First-principles data

We ran HSE06 on r²SCAN geometries on a Ga atom (bonded to 5 O; 3.67 Å from the defect) at an O vacancy (charge 0; the missing O was bonded to 2 Ga; nearest metals Ga at 1.4 Å, Ga at 1.6 Å, Ga at 2.7 Å, Ga at 3.6 Å and Ga at 3.6 Å) in amorphous form of Ga2O3 (remark: such values missed their lab check; a learned potential made the glass) and found that its ⁷¹Ga QCC (C_Q) is 14.1 MHz.
When a Ga atom (bonded to 4 O; 3.87 Å from the defect) at interstitial H (charge +1; as a hydroxyl; nearest metals Zn at 2.3 Å, Ga at 2.4 Å, Zn at 2.5 Å, Ga at 2.7 Å and Ga at 3.2 Å) in amorphous GaZnO_x (Ga/Zn = 2/1) is calculated with LAK on r²SCAN geometries (remark: such values missed their lab check; a learned potential made the glass; includes a lasting rearrangement of the glass), the ⁷¹Ga QCC (C_Q) is 26.4 MHz.
We ran LAK on r²SCAN geometries on a Ga atom (with a share of the trapped electrons; neighbours O at 1.85, 1.94 and 2.00 Å; nearest metal Ga at 2.47 Å; 0.93 Å from the defect) at an O vacancy (charge 0; the missing O was bonded to 2 Ga and 1 Zn; nearest metals Ga at 0.9 Å, Ga at 2.0 Å, Zn at 2.2 Å, Zn at 2.9 Å and Ga at 3.2 Å) in amorphous In-Ga-Zn-O (In:Ga:Zn = 2:3:1) (remark: such values missed their lab check; a learned potential made the glass; includes a lasting rearrangement of the glass) and found that its ⁷¹Ga QCC (C_Q) is -24.3 MHz and its quadrupole asymmetry parameter η is 0.66.
When a Ga atom (bonded to 4 O at 1.81 to 1.87 Å) in amorphous InGaO_x (In/Ga = 1/2) (defect-free, quenched sample 7) is calculated with LAK on r²SCAN geometries (remark: such values missed their lab check; a learned potential made the glass), the ⁷¹Ga QCC (C_Q) is -15.1 MHz.
We ran LAK on r²SCAN geometries on a Ga atom (bonded to 4 O; 3.31 Å from the defect) at an O vacancy holding two H (charge 0; as two H on metals; the missing O was bonded to 4 In; nearest metals In at 2.1 Å, In at 2.2 Å, In at 2.4 Å, In at 2.6 Å and In at 3.8 Å) in amorphous In-Ga-Zn-O (In:Ga:Zn = 3:1:1) (remark: such values missed their lab check; a learned potential made the glass; the structure isn't a minimum in HSE06; the sign means little, as η is near 1) and found that its ⁷¹Ga QCC (C_Q) is 12.9 MHz.
When a Ga atom (bonded to 5 O at 1.86 to 2.03 Å) in amorphous In-Ga-Zn-O (In:Ga:Zn = 1:4:1) (defect-free, quenched sample 4) is calculated with r²SCAN with semicore states (remark: such values missed their lab check; a learned potential made the glass), the ⁷¹Ga QCC (C_Q) is -12.5 MHz.
We ran LAK on r²SCAN geometries on a Ga atom (bonded to 4 O; 2.86 Å from the defect) at interstitial H (charge -1; as H on metal; nearest metals Zn at 1.6 Å, Zn at 1.8 Å, Ga at 2.9 Å, Zn at 3.2 Å and Zn at 3.3 Å) in amorphous Ga-Zn oxide (Ga:Zn = 1:1) (remark: such values missed their lab check; a learned potential made the glass; usually not the lowest form at this charge; the sign means little, as η is near 1) and found that its ⁷¹Ga QCC (C_Q) is -10.5 MHz.
We ran LAK on r²SCAN geometries on a Ga atom (bonded to 5 O; 3.98 Å from the defect) at interstitial H (charge +1; as a hydroxyl; nearest metals Ga at 2.4 Å, Ga at 2.5 Å, Ga at 2.9 Å, In at 3.0 Å and Ga at 3.1 Å) in amorphous InGaO_x (In/Ga = 1/5) (remark: such values missed their lab check; a learned potential made the glass; includes a lasting rearrangement of the glass) and found that its ⁷¹Ga QCC (C_Q) is -16.4 MHz.
We ran r²SCAN with semicore states on a Ga atom (bonded to 5 O at 1.86 to 2.13 Å) (the higher in coupling of 2 such) in amorphous GaZnO_x (Ga/Zn = 5/1) (defect-free, quenched sample 8) (remark: such values missed their lab check; a learned potential made the glass) and found that its ⁷¹Ga QCC (C_Q) is -15.3 MHz.
When a Ga atom (with a share of the trapped electrons; neighbours O at 1.89, 1.95 and 1.95 Å; nearest metal In at 2.66 Å; 1.56 Å from the defect) at an O vacancy holding one H (charge -1; as H on metal; the missing O was bonded to 1 In, 1 Ga and 1 Zn; nearest metals Ga at 1.6 Å, In at 1.9 Å, Zn at 1.9 Å, Ga at 3.2 Å and In at 3.5 Å) in a-InGaZnO4 (cooling rate 3 K/ps) is calculated with LAK on r²SCAN geometries (remark: such values missed their lab check; a learned potential made the glass; metals trap two of the electrons, and in HSE06 such forms are almost never as stable as charge +1; includes a lasting rearrangement of the glass), the ⁷¹Ga QCC (C_Q) is 34.8 MHz and the quadrupole asymmetry parameter η is 0.16.
When a Ga atom (with a share of the trapped electrons; neighbours O at 1.93, 1.94, 1.97 and 2.06 Å; nearest metal In at 2.72 Å; 1.79 Å from the defect) at an O vacancy with one H 3.3 Å away (charge -1; as H on metal; the missing O was bonded to 2 Ga and 1 Zn; the metals nearest to the vacant site are In at 1.5 Å, Ga at 1.8 Å, Zn at 2.1 Å, In at 3.2 Å and Ga at 3.3 Å) in amorphous In-Ga-Zn-O (In:Ga:Zn = 1:2:1) is calculated with r²SCAN (remark: such values missed their lab check; a learned potential made the glass; metals trap two of the electrons, and in HSE06 such forms are almost never as stable as charge +1), the ⁷¹Ga QCC (C_Q) is 6.5 MHz and the quadrupole asymmetry parameter η is 0.81.
We ran r²SCAN on a Ga atom (bonded to 4 O; to 5 O without the defect; 2.23 Å from the defect) at an O vacancy (charge +2; the missing O was bonded to 1 In and 3 Ga; nearest metals Ga at 2.2 Å, Ga at 2.3 Å, Ga at 2.3 Å, In at 2.7 Å and Ga at 3.0 Å) in amorphous In-Ga oxide (In:Ga = 1:1) (remark: such values missed their lab check; a learned potential made the glass) and found that its ⁷¹Ga QCC (C_Q) is -15.9 MHz and its quadrupole asymmetry parameter η is 0.46.